HSE12 run on ordered Mg0.8Zn0.2Ag (P4/mmm, #123), (110)-oriented surface, 9.2 Å film (remark: doubtful) finished: density of states N(E) averaged over approximately EF ± 0.2 eV = 0.277 states/eV per atom
MACE-MPA-0 (machine-learned potential) run on Nb2TaSr4LiO12 (I4/mmm, #139) finished: heat of formation = -2.96 eV/atom
PET-MAD-S 1.6 (machine-learned potential) run on enargite-type Cu3SbS4, Sb-site Ru (RuSb), 1 in 4 finished: substitutional energy = 0.10 eV
HSE06 run on Mo3WNb (I4mm, #107), (110)-oriented surface, 8.9 Å film finished: computed band gap = 0.00 eV
HISS run on SnRhIrHf (I-4m2, #119) (remark: doubtful: the average over energy may be far from the value at the Fermi level itself, and can even change the other way) finished: density of states N(E) averaged over approximately EF ± 0.4 eV = 0.088 states/eV per atom
r2SCAN+rVV10 run on ordered Sb2Se1.5Te1.5 (Cm, #8), atomically thin sheet, 2 layers finished: computed minimum vertical band gap = 0.494 eV
SevenNet-l3i5 (machine-learned potential) run on SmPdZn (P-62m) (remark: doubtful: it relaxed to a cell whose proportions differ from the given one's by over 8%) finished: average volume per atom = 20.8 Å3/atom
r2SCAN run on Al2BP2As (I-4m2, #119), P-site Ge (GeP), 1 in 18 finished: cell length a = 3.654 Å, c = 16.35 Å, ⟨dNN⟩ (dopant site, 4-fold coordination) = 2.305 Å, ΔV/V (per-atom volumes) = 0.408 %
HSE06+D3 run on W2MoS4Te2 (Cm) finished: mean spacing of neighbouring layers = 6.609 Å
PBEsol run on Pt3Ge2Si2 (C2/m), (001) surface, 5.0 Å film finished: workfunction = 4.78 eV
HSE06 run on CuO2Br (R-3m), (11-20) surface, 4.7 Å film finished: computed band gap = 0.00 eV
optPBE-vdW run on Ni5Pt4, (100)-cut slab, about 8 Å thick ({110} on the underlying cubic axes) finished: magnetic moment = 0.53 μB/atom
r2SCAN+rVV10 run on Mn2Ta2O7 (C2/m) (remark: not the ground state; doubtful: it includes the strain energy of another functional's geometry) finished: heat of formation = -2.68 eV/atom
r2SCAN+D3(BJ)-ATM run on Zr3VIn2C2 (P3m1), B substituting for C (next to 3 V and 3 Zr), 1 in 8 (remark: doubtful: the cells may be in different spin or electronic states, so their differences needn't come from the stated change) finished: density of states N(E) averaged over approximately EF ± 0.4 eV = 0.366 states/eV per atom, total spin moment per cell = 1.687 Bohr magnetons
r2SCAN run on MnFe4PtNi4 (P4mm) finished: density of states N(E) averaged over approximately EF ± 0.2 eV = 0.677 states/eV per atom, spin polarization ratio near the Fermi energy = -60.16 %, largest atomic spin magnetic moment = 3.790 Bohr magnetons
r2SCAN run on ordered Sn0.5Ge0.4375Si0.0625 (P3m1, #156), neutral Sn self-interstitial (Sn_i), 48-atom cell, from the pure elements finished: formation energy = 2.26 eV
PBEsol run on CdPb3SSeTe2 (Fmmm) (remark: doubtful: the gap is so narrow that the bands may be crossed or inverted) finished: computed band gap = 0.08 eV
PET-OMat-S (machine-learned potential) run on LiCuIn4P2S4 (Pmn21) finished: Debye temperature (elastic) = 278.7 K
PBEsol run on Ni3PdTiZr2P4 (Pm, #6) finished: density of states N(E) averaged over approximately EF ± 0.4 eV = 0.398 states/eV per atom, excess enthalpy over a mechanical mixture of Pm Zr3PdNi3P4 and Pm Ti3PdNi3P4 = 11.03 meV atom⁻¹
HSE06 run on chalcopyrite GaCuTe2, Cu-site Fe (FeCu), 1 in 8 finished: substitutional energy = 0.53 eV
HSE06 run on IrLaSbO (P4/nmm, #129), (100)-oriented surface, 6.3 Å film finished: density of states N(E) averaged over approximately EF ± 0.2 eV = 0.370 states/eV per atom
MS-PBEl run on PbMg2S3, (11-20)-cut slab, about 8 Å thick (on the ordered crystal's own axes) finished: ionization potential (IP) = 4.76 eV
r2SCAN+D3(BJ) run on InKSe (Cmcm, #63), (110)-oriented surface, 11.8 Å film (remark: doubtful: it includes the strain energy of another functional's geometry) finished: specific surface energy = 0.64 J m⁻²
HSE06 run on InAgAu2 (I-4m2, #119), (100)-oriented surface, 4.1 Å film finished: computed band gap = 0.00 eV